Computed values

crystal, symmetry, method, result
triclinic Y13Mg2, P-1, r²SCAN, "electrons per atom (filled shells, Y 4d) 2.1; band centre from the Fermi level (filled shells, Y 4d) -0.95 eV"
rhombohedral La2PtTe, R-3m, r2SCAN+rVV10, "electrons per atom (filled shells, Te 5s) 1.6; band centre from the Fermi level (filled shells, Te 5s) -11.50 eV; electrons per atom (filled shells, Te 5p) 4.5; band centre from the Fermi level (filled shells, Te 5p) -3.14 eV"
monoclinic Sc4Ir2In5, P2/m, r²SCAN, bulk modulus 81 GPa
orthorhombic Sr3Ga2Ge2, Immm, r²SCAN, states at the Fermi level per eV per atom of its element (Sr 4d) 0.33; states at the Fermi level per eV per atom of its element (Ga 4s) 0.039; states at the Fermi level per eV per atom of its element (Ga 4p) 0.19; states at the Fermi level per eV per atom of its element (Ge 4s) 0.002; states at the Fermi level per eV per atom of its element (Ge 4p) 0.14